Calculated properties

DFT-r2SCAN predicts that MnFe2Si3 (Cmmm) has a min. optical phonon freq. at Γ (imag. as negative) of 218.9 cm^-1.
SevenNet-0 (machine-learned potential) gives Mg2BeBN3 (P63/mmc) (remark: without LO-TO splitting) a highest-frequency Γ mode without LO–TO splitting of 1876 cm^-1.
DFT-PBEsol gives MgCdSi2As4 (I-4) (-1.2% uniaxial strain along [110]) (remark: doubtful) a static dielectric constant of 13.9.
DFT-PBEsol predicts that BaMg5P4 (P-3m1) (+2.25% uniaxial strain along [1-100]) has a static dielectric constant of 20.5.